Relaxed structures from a DFT study of As on Ga's site at the P core of the perfect 60° dislocation in GaP (F-43m)

They can include metastable forms and reference structures, such as a clean host or a free molecule. Learned potentials proposed many of the starting structures, and made any amorphous part.

The defect in the dipole's cell (AsGa287P288, charge -2), relaxed in r2SCAN:
576
Lattice="18.2202 -18.9769 -0.8794 21.7806 18.9769 0.4988 0 0 15.4207" pbc="T T T"
P 23.839 -0.396 -0.198
P 22.115 -3.557 0.008
Ga 17.61 -2.766 -0.009
Ga 24.333 -2.735 0.006
P 20.063 -6.724 0.146
Ga 22.281 -5.924 0.127
P 15.458 -3.603 0.073
P 19.886 -16.219 0.172
Ga 15.495 -15.426 0.228
Ga 22.191 -15.444 0.151
P 22.321 -13.059 0.204
Ga 17.866 -12.256 0.237
Ga 24.587 -12.269 0.232
P 17.905 -9.891 0.243
P 24.628 -9.87 0.215
Ga 20.122 -9.092 0.202
P 26.879 -6.627 0.19
Ga 15.627 -5.953 0.203
Ga 29.132 -5.716 0.248
P 29.161 -3.266 0.156
P 10.644 -0.626 0.215
P 15.65 -13.062 0.295
Ga 26.88 -9.045 0.256
Ga 11.163 -2.909 0.349
Ga 13.519 -9.123 0.354
P 13.461 -6.791 0.355
Ga 31.62 -2.591 0.434
P 11.324 -9.897 0.479
P 32.187 -0.265 0.55
Ga 9.091 -6.105 0.578
P 38.909 -0.424 0.616
Ga 34.512 0.422 0.599
P 6.881 -6.794 0.697
P 9.063 -3.805 0.679
Ga 4.98 -2.767 0.825
P 35.053 2.756 0.783
Ga 30.906 3.788 0.941
Ga 33.112 6.761 0.914
P 5.538 -0.445 1.007
Ga 7.877 0.339 1.024
Ga 1.186 0.414 0.992
P 30.893 6.093 1.021
P 8.518 2.658 1.108
Ga 28.67 9.868 1.131
P 28.734 3.042 1.188
Ga 10.934 3.346 1.243
P 10.895 5.799 1.219
Ga 26.492 6.827 1.246
P 13.137 9.104 1.235
P 26.455 9.147 1.245
P 24.336 5.95 1.336
Ga 13.139 6.681 1.289
P 19.878 9.078 1.337
Ga 15.394 9.889 1.304
Ga 22.095 9.878 1.316
P 22.144 12.24 1.334
P 15.451 12.278 1.299
Ga 17.72 13.041 1.345
Ga 24.358 13.059 1.299
P 15.639 2.74 1.433
Ga 24.468 3.596 1.4
P 17.705 5.919 1.373
Ga 19.923 6.712 1.374
P 17.913 15.407 1.395
P 24.529 15.415 1.366
Ga 20.193 16.213 1.41
P 13.855 -0.493 1.521
P 22.314 2.754 1.485
Ga 17.855 3.548 1.462
Ga 16.012 0.38 1.609
P 20.517 -0.419 1.701
P 27.15 -0.329 1.713
Ga 22.691 0.405 1.687
P 18.749 -3.572 1.941
Ga 20.94 -2.766 1.907
Ga 29.069 0.876 1.901
P 25.57 -3.498 1.979
Ga 14.329 -2.803 1.977
Ga 27.832 -2.632 2.02
P 16.55 -16.232 2.141
Ga 18.802 -15.414 2.106
Ga 21.206 -12.26 2.133
P 21.248 -9.883 2.129
Ga 23.485 -9.082 2.131
P 16.738 -6.741 2.132
P 23.446 -6.701 2.07
Ga 18.93 -5.934 2.066
Ga 25.682 -5.877 2.095
P 18.961 -13.047 2.156
Ga 14.593 -12.246 2.238
P 28.001 -9.899 2.201
Ga 16.805 -9.097 2.176
P 30.264 -6.596 2.205
P 14.61 -9.902 2.269
Ga 12.359 -6.022 2.295
Ga 32.555 -5.865 2.335
P 12.23 -3.697 2.267
Ga 10.22 -9.151 2.427
P 32.713 -3.481 2.367
Ga 35.056 -2.74 2.441
P 10.188 -6.839 2.48
P 35.564 -0.405 2.521
Ga 37.857 0.402 2.537
Ga 5.838 -5.978 2.645
Ga 31.361 0.672 2.582
P 5.921 -3.639 2.737
Ga 8.125 -2.961 2.669
Ga 34.09 3.634 2.737
P 34.171 5.969 2.825
P 2.231 -0.402 2.909
Ga 4.523 0.402 2.936
P 31.892 2.949 2.852
P 8.74 -0.69 2.984
P 5.035 2.744 2.984
Ga 7.379 3.485 3.03
Ga 29.807 6.817 2.98
P 29.775 9.131 3.034
Ga 27.665 3.764 3.149
P 7.477 5.884 3.051
P 27.605 6.078 3.15
Ga 9.759 6.646 3.125
Ga 12.012 9.948 3.141
P 12.181 2.629 3.215
P 14.31 5.899 3.241
P 16.523 9.083 3.239
P 23.186 9.088 3.241
Ga 25.379 9.91 3.187
P 25.407 12.252 3.216
Ga 12.617 0.261 3.343
P 25.579 2.806 3.336
Ga 14.419 3.509 3.315
P 21.043 5.921 3.309
Ga 16.551 6.702 3.283
Ga 23.238 6.731 3.266
Ga 18.763 9.869 3.261
P 18.825 12.239 3.267
Ga 21.065 13.04 3.268
P 21.264 15.403 3.321
Ga 23.51 16.239 3.306
P 19.01 2.751 3.415
Ga 21.201 3.558 3.399
P 17.183 -0.421 3.586
Ga 19.364 0.395 3.59
Ga 25.999 0.481 3.609
P 23.855 -0.406 3.654
Ga 17.606 -2.765 3.845
P 15.451 -3.6 3.926
P 22.118 -3.559 3.863
Ga 24.339 -2.747 3.869
P 19.872 -16.211 4.032
Ga 22.16 -15.418 4.036
P 20.065 -6.726 4.001
P 26.879 -6.635 4.046
Ga 22.282 -5.926 3.983
P 29.168 -3.281 4.023
Ga 15.51 -15.423 4.087
P 22.311 -13.043 4.069
Ga 17.872 -12.256 4.094
Ga 24.581 -12.27 4.092
P 17.907 -9.891 4.098
P 24.626 -9.873 4.07
Ga 20.126 -9.097 4.057
Ga 26.879 -9.056 4.11
Ga 15.624 -5.95 4.058
Ga 29.135 -5.735 4.105
P 10.642 -0.655 4.1
P 15.655 -13.06 4.151
Ga 13.517 -9.119 4.21
P 13.456 -6.786 4.209
Ga 11.168 -2.925 4.227
P 11.32 -9.891 4.335
Ga 31.635 -2.622 4.293
Ga 9.096 -6.124 4.443
P 38.92 -0.42 4.446
P 6.88 -6.795 4.547
P 32.27 -0.306 4.478
Ga 34.575 0.423 4.473
P 9.078 -3.832 4.562
P 35.066 2.762 4.647
Ga 4.976 -2.753 4.689
Ga 1.196 0.419 4.838
Ga 30.906 3.783 4.829
Ga 33.113 6.765 4.777
P 5.528 -0.435 4.878
Ga 7.872 0.309 4.905
P 30.896 6.087 4.885
P 8.502 2.64 4.967
Ga 28.668 9.865 4.984
P 28.744 3.006 5.065
Ga 10.917 3.335 5.101
P 10.887 5.79 5.075
Ga 13.133 6.673 5.145
Ga 26.513 6.784 5.105
P 13.135 9.097 5.089
P 26.463 9.117 5.095
P 15.453 12.272 5.145
P 17.698 5.916 5.225
P 24.344 5.94 5.19
Ga 19.917 6.712 5.227
P 19.874 9.079 5.191
Ga 15.393 9.883 5.154
Ga 22.091 9.882 5.171
P 22.144 12.245 5.188
Ga 17.723 13.04 5.193
Ga 24.356 13.07 5.152
P 17.924 15.407 5.237
P 24.529 15.424 5.222
P 15.625 2.735 5.282
P 22.331 2.751 5.339
Ga 17.843 3.545 5.313
Ga 24.492 3.586 5.271
Ga 20.208 16.215 5.254
P 13.841 -0.5 5.381
Ga 15.998 0.374 5.465
P 20.529 -0.418 5.553
P 27.173 -0.333 5.587
Ga 22.709 0.402 5.551
P 18.75 -3.571 5.793
P 25.575 -3.501 5.839
Ga 14.329 -2.805 5.838
Ga 20.941 -2.766 5.763
Ga 29.105 0.847 5.84
P 23.447 -6.701 5.926
Ga 18.93 -5.933 5.92
Ga 27.84 -2.638 5.89
P 16.563 -16.229 6.001
Ga 18.81 -15.411 5.977
P 18.965 -13.045 6.017
Ga 21.208 -12.258 6.005
P 21.249 -9.881 5.99
Ga 16.806 -9.096 6.031
Ga 23.486 -9.082 5.989
P 16.738 -6.74 5.985
Ga 25.684 -5.879 5.952
Ga 14.595 -12.247 6.094
P 14.611 -9.903 6.121
P 28 -9.902 6.058
P 30.265 -6.603 6.063
P 12.235 -3.706 6.139
Ga 12.358 -6.029 6.156
Ga 32.56 -5.884 6.185
P 32.73 -3.509 6.215
Ga 10.218 -9.156 6.291
Ga 35.073 -2.749 6.288
P 10.186 -6.843 6.35
P 35.637 -0.421 6.364
Ga 37.901 0.402 6.381
Ga 5.838 -5.976 6.495
Ga 8.127 -2.961 6.538
Ga 31.408 0.668 6.474
P 5.922 -3.637 6.592
Ga 34.091 3.634 6.603
P 31.895 2.95 6.734
P 34.173 5.968 6.683
P 2.217 -0.399 6.769
Ga 4.508 0.405 6.803
P 5.03 2.745 6.846
Ga 29.804 6.808 6.845
P 8.736 -0.689 6.883
Ga 7.376 3.483 6.891
P 7.475 5.881 6.909
P 29.773 9.124 6.887
P 27.617 6.032 7.016
Ga 9.758 6.644 6.982
Ga 12.011 9.943 6.997
Ga 25.375 9.915 7.023
P 12.176 2.624 7.069
Ga 27.704 3.702 7.087
P 14.308 5.897 7.096
Ga 16.549 6.702 7.138
Ga 23.237 6.727 7.117
P 16.521 9.083 7.094
P 23.185 9.086 7.09
Ga 18.761 9.87 7.115
P 18.822 12.24 7.121
P 25.405 12.255 7.062
Ga 21.062 13.043 7.122
Ga 12.602 0.253 7.211
P 25.592 2.786 7.203
Ga 14.415 3.506 7.169
Ga 21.202 3.556 7.247
P 21.042 5.919 7.158
P 21.259 15.406 7.175
Ga 23.503 16.241 7.163
P 19.009 2.75 7.26
P 17.177 -0.423 7.436
Ga 19.357 0.394 7.437
P 23.869 -0.406 7.515
Ga 26.031 0.459 7.51
P 22.117 -3.559 7.717
Ga 17.609 -2.766 7.699
Ga 24.339 -2.748 7.731
Ga 22.281 -5.926 7.839
P 15.457 -3.601 7.782
P 19.885 -16.217 7.899
Ga 15.513 -15.422 7.944
Ga 22.189 -15.439 7.924
P 22.32 -13.056 7.936
P 24.628 -9.871 7.927
Ga 20.124 -9.092 7.914
P 20.064 -6.723 7.856
P 26.881 -6.63 7.903
Ga 15.625 -5.953 7.913
P 29.179 -3.275 7.883
P 15.658 -13.06 8.006
Ga 17.872 -12.254 7.952
Ga 24.586 -12.27 7.954
P 17.907 -9.889 7.954
Ga 26.88 -9.048 7.965
Ga 29.138 -5.725 7.961
P 10.634 -0.656 8.009
Ga 13.518 -9.13 8.065
P 13.461 -6.798 8.063
Ga 11.162 -2.928 8.094
Ga 31.661 -2.639 8.137
P 11.321 -9.906 8.191
Ga 9.09 -6.111 8.309
P 32.4 -0.363 8.276
P 38.911 -0.423 8.31
Ga 34.653 0.41 8.308
P 6.879 -6.799 8.393
P 9.062 -3.812 8.448
Ga 4.97 -2.765 8.546
P 35.078 2.758 8.504
Ga 33.104 6.75 8.637
P 5.51 -0.442 8.742
Ga 1.178 0.417 8.7
Ga 30.866 3.757 8.717
P 30.887 6.07 8.748
Ga 7.845 0.328 8.788
P 8.509 2.648 8.829
Ga 28.667 9.864 8.832
P 10.891 5.796 8.932
Ga 26.494 6.815 8.93
P 13.136 9.101 8.947
P 26.454 9.137 8.931
P 28.747 2.904 9.015
Ga 10.929 3.342 8.961
P 24.34 5.935 9.037
Ga 13.137 6.678 9.003
P 19.875 9.079 9.043
Ga 15.394 9.885 9.012
Ga 22.092 9.88 9.022
P 22.14 12.243 9.041
P 15.45 12.271 9.005
Ga 17.719 13.038 9.048
Ga 24.353 13.061 9.006
P 15.637 2.738 9.13
Ga 24.488 3.576 9.127
P 17.703 5.918 9.078
Ga 19.921 6.711 9.079
P 17.916 15.404 9.095
P 24.52 15.418 9.077
Ga 20.194 16.214 9.107
P 13.839 -0.495 9.246
P 22.321 2.751 9.188
Ga 17.852 3.546 9.162
Ga 16 0.376 9.321
P 20.511 -0.422 9.396
Ga 22.685 0.4 9.39
P 27.201 -0.329 9.468
P 18.748 -3.572 9.648
Ga 20.938 -2.768 9.616
P 25.569 -3.506 9.697
Ga 14.338 -2.801 9.692
Ga 27.828 -2.616 9.737
Ga 18.805 -15.414 9.83
P 21.247 -9.88 9.844
Ga 23.484 -9.082 9.843
P 16.738 -6.741 9.84
P 23.443 -6.704 9.782
Ga 18.93 -5.933 9.776
Ga 25.678 -5.878 9.809
P 16.56 -16.231 9.859
P 18.963 -13.046 9.872
Ga 21.205 -12.255 9.858
Ga 14.595 -12.248 9.949
P 28.006 -9.882 9.912
Ga 16.805 -9.096 9.886
P 30.267 -6.587 9.922
P 14.612 -9.904 9.978
Ga 12.367 -6.04 10.008
Ga 32.562 -5.871 10.047
P 12.253 -3.721 9.983
Ga 10.22 -9.16 10.139
P 32.73 -3.498 10.084
Ga 35.072 -2.744 10.149
Ga 29.111 0.78 10.138
P 10.195 -6.851 10.196
P 35.633 -0.419 10.246
Ga 31.463 0.593 10.195
Ga 5.836 -5.999 10.341
Ga 37.895 0.399 10.253
P 5.895 -3.67 10.449
Ga 8.087 -2.94 10.431
Ga 34.084 3.627 10.459
P 34.177 5.964 10.538
P 2.188 -0.411 10.624
P 31.907 2.908 10.58
Ga 4.48 0.36 10.677
P 5.08 2.707 10.729
Ga 29.79 6.827 10.69
P 29.772 9.14 10.74
P 8.731 -0.634 10.817
Ga 7.453 3.499 10.786
P 7.492 5.896 10.769
Ga 9.775 6.67 10.839
P 12.207 2.653 10.925
Ga 27.659 3.822 10.862
P 27.578 6.126 10.854
P 23.181 9.08 10.943
Ga 25.373 9.901 10.877
Ga 12.018 9.963 10.852
P 25.398 12.239 10.916
P 25.593 2.781 11.048
Ga 14.438 3.515 11.016
P 14.321 5.909 10.952
P 21.041 5.917 11.013
Ga 16.558 6.706 10.991
Ga 23.237 6.724 10.965
P 16.525 9.088 10.95
Ga 18.763 9.87 10.969
P 18.817 12.239 10.977
Ga 21.054 13.037 10.975
P 21.237 15.4 11.028
Ga 23.477 16.228 11.011
Ga 12.6 0.28 11.072
P 19.006 2.75 11.117
Ga 21.198 3.554 11.1
P 17.185 -0.422 11.291
Ga 19.364 0.394 11.292
Ga 25.958 0.414 11.317
P 23.797 -0.413 11.358
P 15.46 -3.601 11.637
P 22.108 -3.566 11.573
Ga 17.612 -2.765 11.556
Ga 24.325 -2.745 11.577
P 19.881 -16.216 11.749
P 20.06 -6.727 11.712
Ga 22.277 -5.93 11.694
P 29.176 -3.254 11.733
Ga 15.506 -15.426 11.8
Ga 22.181 -15.432 11.751
P 22.32 -13.05 11.782
Ga 17.868 -12.256 11.806
Ga 24.587 -12.262 11.804
P 17.905 -9.892 11.809
P 24.629 -9.866 11.782
Ga 20.121 -9.093 11.768
Ga 26.882 -9.042 11.822
P 26.882 -6.624 11.759
Ga 15.629 -5.951 11.768
Ga 29.136 -5.704 11.819
P 15.655 -13.063 11.862
Ga 13.521 -9.124 11.921
P 13.465 -6.793 11.922
Ga 11.181 -2.933 11.92
P 10.653 -0.663 11.887
P 11.325 -9.893 12.045
Ga 31.662 -2.589 11.998
Ga 9.093 -6.135 12.149
P 38.908 -0.421 12.184
P 32.341 -0.307 12.168
Ga 34.599 0.404 12.181
P 6.876 -6.795 12.255
P 9.092 -3.841 12.267
Ga 4.817 -2.916 12.385
P 35.075 2.749 12.357
P 5.371 -0.69 12.549
Ga 30.88 3.796 12.529
Ga 33.111 6.766 12.484
Ga 1.18 0.416 12.565
As 7.642 0.457 12.649
P 30.893 6.102 12.587
Ga 29.066 0.835 12.723
P 8.732 2.76 12.687
Ga 28.665 9.868 12.692
P 28.691 3.125 12.794
Ga 11.025 3.474 12.815
P 10.953 5.888 12.786
Ga 26.487 6.826 12.804
P 13.159 9.142 12.801
P 26.45 9.146 12.802
Ga 24.48 3.583 12.95
P 17.698 5.914 12.936
P 24.335 5.941 12.894
Ga 13.177 6.736 12.856
Ga 19.916 6.701 12.935
P 19.863 9.064 12.9
Ga 15.411 9.91 12.87
Ga 22.077 9.854 12.878
P 22.105 12.206 12.897
P 15.46 12.291 12.866
Ga 17.727 13.049 12.909
Ga 24.31 12.994 12.86
P 24.409 15.326 12.931
P 15.632 2.738 12.994
P 22.317 2.753 13.045
Ga 17.848 3.543 13.022
P 17.918 15.413 12.96
Ga 20.198 16.217 12.972
P 13.855 -0.501 13.087
Ga 16.011 0.378 13.173
P 20.51 -0.42 13.264
P 27.132 -0.294 13.295
Ga 22.681 0.403 13.255
P 18.748 -3.573 13.506
P 25.568 -3.492 13.544
Ga 14.339 -2.806 13.547
Ga 20.937 -2.767 13.472
P 23.445 -6.7 13.637
Ga 18.929 -5.934 13.632
Ga 27.815 -2.573 13.572
P 16.556 -16.233 13.715
Ga 18.802 -15.414 13.681
P 18.962 -13.046 13.725
Ga 21.205 -12.254 13.706
P 21.247 -9.879 13.698
Ga 16.803 -9.099 13.741
Ga 23.485 -9.079 13.698
P 16.738 -6.743 13.696
Ga 25.68 -5.868 13.66
Ga 14.586 -12.253 13.802
P 14.609 -9.908 13.834
P 28.007 -9.882 13.77
P 30.267 -6.586 13.774
P 12.246 -3.709 13.836
Ga 12.363 -6.031 13.863
Ga 32.559 -5.86 13.907
P 32.717 -3.484 13.946
Ga 10.22 -9.157 13.996
Ga 35.059 -2.741 14.012
Ga 31.148 0.653 14.026
P 10.192 -6.846 14.052
P 35.599 -0.413 14.117
Ga 37.872 0.4 14.121
Ga 5.838 -5.994 14.213
Ga 8.099 -2.948 14.196
P 5.9 -3.662 14.285
Ga 34.058 3.614 14.294
P 31.867 2.903 14.405
P 34.165 5.955 14.386
P 8.735 -0.655 14.5
P 2.209 -0.416 14.482
Ga 4.515 0.346 14.469
P 5.085 2.701 14.522
Ga 29.794 6.824 14.541
Ga 7.452 3.501 14.56
P 7.494 5.896 14.614
P 29.772 9.138 14.598
Ga 27.636 3.804 14.721
P 27.584 6.114 14.728
Ga 9.775 6.67 14.69
Ga 25.373 9.909 14.747
Ga 12.018 9.963 14.708
P 12.214 2.658 14.782
P 14.324 5.914 14.808
Ga 23.235 6.725 14.824
P 16.527 9.09 14.808
P 23.182 9.081 14.802
Ga 18.765 9.87 14.829
P 18.819 12.24 14.837
P 25.4 12.244 14.777
Ga 21.057 13.035 14.838
Ga 12.637 0.284 14.908
P 25.564 2.816 14.906
Ga 14.44 3.523 14.89
P 21.04 5.919 14.872
Ga 16.561 6.71 14.852
P 21.241 15.398 14.896
Ga 23.481 16.225 14.883
P 19.006 2.75 14.976
Ga 21.197 3.557 14.956
P 17.184 -0.423 15.149
Ga 19.361 0.394 15.153
Ga 25.988 0.486 15.152
